Compound  Symmetry  System  Functional  Remark  ²⁷Al quadrupolar coupling constant [MHz]  N↑ − N↓ in the atom's Voronoi cell [electrons]
alpha-Al2O3  R-3c  Cl on O's site next to Zr on Al's site, charge 0, spin 1, about C1 symmetry, nucleus: Al with 6 O at 1.85 to 2.01 Å, 3.47 Å from the atom with the most spin  PBEsol on HSE06 geometries  the ground state is unsure  -5.96  0.006
wurtzite AlN  -  Hf_Al-Sc_Al, charge -1, spin 1, about Cs symmetry, nucleus: Al with 4 N at 1.80 to 1.91 Å, 3.2 Å from the atom with the most spin, mean of 2 alike  r2SCAN on HSE06 geometries  -  -4.42  0.013